According to TASK, SrMg3Cu (space group P21/m, monoclinic) has a density of states within about 0.2 eV of the Fermi energy of 0.424 states/eV per atom.
At the r2SCAN+SOC level, Sc2TeSe (space group P-6m2, hexagonal) shows a density of states within about 0.2 eV of the Fermi energy of 0.645 states/eV per atom and an avg. Fermi velocity v_F of 3.040 10⁵ m/s.
According to DFT-LDA, Mg3IrAu2 (space group P4/mmm) has a density of states within about 0.2 eV of the Fermi energy of 0.296 states/eV per atom.
According to r2SCAN+D3(BJ), the (11-20) surface of Nb4AlC2As (space group P-6m2) (8.0 Å film) has a density of states within about 0.2 eV of the Fermi energy of 0.619 states/eV per atom.
According to r2SCAN+rVV10, the (10-10) surface of Nb2CuAl3 (space group P63/mmc) (4.4 Å film) has a density of states within about 0.2 eV of the Fermi energy of 0.811 states/eV per atom.
According to SCAN+rVV10, Ta4Cr (space group I4/m, tetragonal) has a density of states within about 0.2 eV of the Fermi energy of 1.088 states/eV per atom.
According to r2SCAN+SOC, a 2D sheet of HfTi2Te6 (space group P-31m, trigonal) (1 layer) (remark: doubtful) has a density of states within about 0.2 eV of the Fermi energy of 0.451 states/eV per atom.
According to r2SCAN+rVV10, a 2D sheet of NbW2S3Te3 (space group Cm, monoclinic) (1 layer) has a density of states within about 0.2 eV of the Fermi energy of 0.404 states/eV per atom.